Computed values

gaseous AlH2Ph, name: dihydrido(phenyl)aluminium
functional: ωB97M-V//ωB97X-D3(BJ)
C 2p contribution to the hole orbital after ionisation without geometry relaxation: 98 %
root-mean-square (RMS) radius of the orbital from which the electron is removed in vertical ionization: 1.8 Å

gaseous IrCp(CO)(NCMe), name: (acetonitrile)(carbonyl)(cyclopentadienyl)iridium
functional: ωB97M-V//ωB97X-D3(BJ)
C 2p contribution to the hole orbital after ionisation without geometry relaxation: 49 %
Ir 5d contribution to the hole orbital after ionisation without geometry relaxation: 41 %
O 2p contribution to the hole orbital after ionisation without geometry relaxation: 6 %
root-mean-square (RMS) radius of the orbital from which the electron is removed in vertical ionization: 2.1 Å

gaseous ZnEt(tBu), name: (tert-butyl)(ethyl)zinc
functional: ωB97M-V//ωB97X-D3(BJ)
C 2p contribution to the hole orbital after ionisation without geometry relaxation: 72 %
H 1s contribution to the hole orbital after ionisation without geometry relaxation: 17 %
C 2s contribution to the hole orbital after ionisation without geometry relaxation: 5 %
vacated-MO fraction outside the free atoms' occupied AO shells (vertical ionization): 4 %
root-mean-square (RMS) radius of the orbital from which the electron is removed in vertical ionization: 2.3 Å

gaseous Zn(OH)(hfac), name: (hexafluoroacetylacetonato)(hydroxo)zinc
functional: ωB97M-V//ωB97X-D3(BJ)
C 2p contribution to the hole orbital after ionisation without geometry relaxation: 54 %
O 2p contribution to the hole orbital after ionisation without geometry relaxation: 41 %
root-mean-square (RMS) radius of the orbital from which the electron is removed in vertical ionization: 1.8 Å

gaseous ZnMe(OH), name: hydroxo(methyl)zinc
functional: ωB97M-V//ωB97X-D3(BJ)
C 2p contribution to the hole orbital after ionisation without geometry relaxation: 50 %
O 2p contribution to the hole orbital after ionisation without geometry relaxation: 39 %
vacated-MO fraction outside the free atoms' occupied AO shells (vertical ionization): 4 %
root-mean-square (RMS) radius of the orbital from which the electron is removed in vertical ionization: 2.0 Å

gaseous PbMe4, name: tetramethyllead
functional: ωB97M-V//ωB97X-D3(BJ)
C 2p contribution to the hole orbital after ionisation without geometry relaxation: 68 %
Pb 6p contribution to the hole orbital after ionisation without geometry relaxation: 19 %
H 1s contribution to the hole orbital after ionisation without geometry relaxation: 7 %
root-mean-square (RMS) radius of the orbital from which the electron is removed in vertical ionization: 2.0 Å

gaseous BMe2(OCH2CF3), name: dimethyl(2,2,2-trifluoroethoxy)borane
functional: ωB97M-V//ωB97X-D3(BJ)
C 2p contribution to the hole orbital after ionisation without geometry relaxation: 51 %
O 2p contribution to the hole orbital after ionisation without geometry relaxation: 22 %
B 2p contribution to the hole orbital after ionisation without geometry relaxation: 10 %
H 1s contribution to the hole orbital after ionisation without geometry relaxation: 8 %
root-mean-square (RMS) radius of the orbital from which the electron is removed in vertical ionization: 1.8 Å

gaseous CuMe, name: methylcopper
functional: ωB97M-V//ωB97X-D3(BJ)
C 2p contribution to the hole orbital after ionisation without geometry relaxation: 40 %
Cu 4s contribution to the hole orbital after ionisation without geometry relaxation: 28 %
Cu 3d contribution to the hole orbital after ionisation without geometry relaxation: 28 %
root-mean-square (RMS) radius of the orbital from which the electron is removed in vertical ionization: 1.5 Å

gaseous AuMe(C2H4), name: (ethylene)(methyl)gold
functional: ωB97M-V//ωB97X-D3(BJ)
C 2p contribution to the hole orbital after ionisation without geometry relaxation: 50 %
Au 6s contribution to the hole orbital after ionisation without geometry relaxation: 30 %
Au 5d contribution to the hole orbital after ionisation without geometry relaxation: 14 %
root-mean-square (RMS) radius of the orbital from which the electron is removed in vertical ionization: 1.7 Å

gaseous In(allyl)3, name: tris(allyl)indium
functional: ωB97M-V//ωB97X-D3(BJ)
C 2p contribution to the hole orbital after ionisation without geometry relaxation: 86 %
In 5p contribution to the hole orbital after ionisation without geometry relaxation: 6 %
root-mean-square (RMS) radius of the orbital from which the electron is removed in vertical ionization: 2.5 Å

gaseous GeEt4, name: tetraethylgermane
functional: ωB97M-V//ωB97X-D3(BJ)
C 2p contribution to the hole orbital after ionisation without geometry relaxation: 64 %
Ge 4p contribution to the hole orbital after ionisation without geometry relaxation: 19 %
H 1s contribution to the hole orbital after ionisation without geometry relaxation: 14 %
root-mean-square (RMS) radius of the orbital from which the electron is removed in vertical ionization: 2.3 Å

gaseous ZnHPh, name: hydrido(phenyl)zinc
functional: ωB97M-V//ωB97X-D3(BJ)
C 2p contribution to the hole orbital after ionisation without geometry relaxation: 98 %
root-mean-square (RMS) radius of the orbital from which the electron is removed in vertical ionization: 1.8 Å